monoclinic MoRuGe2 (P2_1) | DFT (PBEsol) | V/N 14.6 Å3/atom